First-principles data

1. RuCu3 [Pm-3m]: hybrid DFT (HSE06) E_f 0.35 eV per atom
2. SrB2PtO6 [R-3], +3% isotropic strain within the (11-20) plane: r2SCAN0 computed VBM–CBM gap 4.93 eV
3. chalcopyrite zinc tin nitride [I-42d], +2% uniaxial strain parallel to [001]: DFT-LDA (remark: doubtful: the gap is so narrow that the bands may be crossed or inverted) computed VBM–CBM gap 0.02 eV
4. InAuAs2 [P2/m]: HSE03 (remark: doubtful) Fermi velocity averaged over the Fermi surface 6.883 10⁵ m/s
5. InAl2NP2 [P3m1], at 8 GPa: DFT (r2SCAN) volumetric change -6.636 %
6. Ba2PdCuAl6 [R-3m]: rev-vdW-DF2 density of states within about 0.2 eV of the Fermi energy 0.286 states/eV per atom
7. CaBa4Se3S2 [Cm]: DFT (PBEsol) minimum optical phonon frequency ω_min at the Γ point (imaginary modes negative) -68.73 cm-1, average high-frequency dielectric constant 5.383, static refractive index n(0) averaged over directions 2.320
8. Ba2AgPO6 [I4/m]: DFT (r2SCAN) volume per atom 13.0 Å^3/atom
9. NaLi3B2F10 [C2/m]: PET-OMat-S (machine-learned potential) volume per atom 11.4 Å^3/atom
10. ordered Hf0.25Zr0.5Ti0.25N [P-6m2]: DFT (PBEsol) minimum optical phonon frequency ω_min at the Γ point (imaginary modes negative) 118.2 cm-1, phonon resistivity ρ_ph perpendicular to c at T = 300 K 27.69 μΩ·cm, ρ_ph(300 K) along c 9.338 μΩ·cm, total EPC strength λ 0.340, mean free path of electrons at 300 K 9.237 nm
11. La2CoNiS6 [R-3]: DFT (r2SCAN) D_calc 5.208 g/cc, average nearest-neighbour interatomic distance 2.430 Å, lattice constant a 6.716 Å, lattice parameter c 14.39 Å, average of the 2 shortest interatomic distances from the S site 2.335 Å
12. CaMg2Ag2 [I4/mmm], -1% isotropic strain within the (100) plane: DFT (r2SCAN) (remark: doubtful: the k-mesh, or the interpolation on it, may be too coarse; without LO-TO splitting) highest Γ-point phonon frequency 278 cm-1
13. D019 Ti3In: DFT (r2SCAN) room-temperature resistivity 68.1 μΩ·cm
14. Al3PAs2 [I-4m2], +2% biaxial strain in the (001) plane: PET-MAD-S 1.6 (machine-learned potential) volume per atom 22.5 Å^3/atom
15. CuTaGe [I4/mmm]: DFT (PBEsol) elastic constant C33 268.4 GPa, elastic constant C44 78.27 GPa, (ρλ)_avg over directions 24.64 10⁻¹⁶ Ω m², bulk resistivity × MFP, basal plane 22.41 10⁻¹⁶ Ω m², polycrystalline Poisson's ratio ν (Hill average) 0.313, isotropic aggregate V_P 4.981 km/s
16. HfNb3C2N2 [P3m1]: DFT-LDA (remark: doubtful: it includes the strain energy of another functional's geometry) E_f -0.86 eV per atom